First-principles data

Si(111) covered by 1 ML H (one per top Si atom), etch step (*Si)2Si(OH)2 + H2O2(g) → (*Si)Si(OH)3 + *Si(OH) (H2O2 breaking the Si-Si back bond; once the site has reacted with 1 H2O), surface area of 1.15 nm² per cell by r2SCAN+rVV10 -> zero-point energy correction to the reaction energy, from separated reactants to product 0.09 eV
Si<sub>0.5</sub>Ge<sub>0.5</sub>(100)(2×1) with two H per dimer (one on each atom), etch step F2(g) → F (on a further Si) + F (on the site's own Si), with the surface's Ge-Si (the named bond) parted (the first reaction of F2 near the Si-Ge back bond of (*Ge)2(*GeH)SiH), at a site with one Ge that starts bonded to Si at 2.39, Si at 2.40, Si at 2.44 and Ge at 2.45 Å, 1.22 nm² cell by r2SCAN+rVV10 (remark: one random arrangement of the alloy) -> ZPE correction to the reaction energy (separated reactants → product) 0.04 eV